| Formula | Space group | System | Functional | Result |
|---|---|---|---|---|
| SnCuDy(112̄0) slab | P6₃mc | slab thickness = 4.5 Å | DFT (PBEsol) | average nearest-neighbor distance 2.648 Å; height difference between the highest and lowest nuclei in the film 2.480 Å; minimum atomic pair distance r_min 2.640 Å |
| Pt₂CoSc | P4/mmm | - | HISS | electronic DOS in a window of about ±0.4 eV centered on the Fermi energy 0.253 states/eV per atom; DOS spin polarization near EF -36.49 %; largest atomic spin magnetic moment 2.424 μ_B |
| Mo₃Ge₄Si₂ | C2/m | indium incorporated on the germanium sublattice (next to 3 Ge, 5 Mo and 2 Si), 1 out of 12 | vdW-DF3-opt2 | electronic DOS in a window of about ±0.4 eV centered on the Fermi energy 0.264 states/eV per atom |
| Sn₇Rh₅ | I4mm | neutral antisite tin on the rhodium sublattice (10-fold site), 36-atom cell, Sn-rich growth conditions | DFT (PBEsol) | defect formation enthalpy ΔHf 0.70 eV |